First-principles data

HfZrO4 (hafnium zirconate) (Pc), Ta-C pair (Ta_Hf–C_O), polar orthorhombic phase, Hf and Zr in alternate (001) planes, charge +3, on the O site with 2 Hf at 2.04 to 2.13 Å and 1 Zr at 2.17 Å, atom: Ta with 6 O at 1.96 to 2.20 Å and 1 C at 2.04 Å, part of the defect / DFT-r2SCAN / Bader charge of Ta (ground state) 2.70 e
monoclinic zirconium(IV) oxide, Ta-Si pair (Ta_Zr–Si_Zr), charge +1, atom: Ta with 7 O at 1.95 to 2.24 Å, part of the defect / DFT-r2SCAN / Bader charge of Ta (ground state) 2.94 e
pristine tantalum (110) substrate, surface Ta atom (bonded to 10 Ta, and to F and Mo of the adsorbate; 0.1 Å above the adsorbate-free surface's top heavy atom; one of 2 alike) beside reacted MoF6 (split into F4Mo (on Ta) and 2 × F (on Ta)), coverage 0.81 per nm² / r2SCAN on r2SCAN+rVV10 geometries (remark: other products may be lower) / Bader charge of Ta (ground state) 0.34 e / Bader charge of Ta (with the core hole, counting its charge) -0.40 e / range of the initial-state Ta 4f7/2 shifts over the like atoms (highest less lowest) 0.10 eV
silicon (100) surface (2×1) whose dimers each carry one hydrogen atom and one OH group, with all the groups on the same side of the row, Ta atom (bonded to 5 F, and to O of the surface) of intact adsorbed TaF5, coverage 0.85 per nm² / r2SCAN on r2SCAN+rVV10 geometries (remark: the surface is metastable, as it has a lower form) / Bader charge of Ta (ground state) 3.14 e